At the DFT (r2SCAN) level, Ba3Zn6Si4TeO20 [C2/m] shows a formation energy of -2.45 eV per atom.
According to DFT (r2SCAN), Mo3S6Ta [Pm, no. 6] has a volume of 17.1 Å³ per atom.
At the DFT (r2SCAN) level, O4PdSe [C2/c, no. 15] shows a formation energy of -0.55 eV per atom.
According to DFT (PBEsol), Hf3Mg3Pd2 [P4/mmm, no. 123] has a formation energy of -0.39 eV per atom.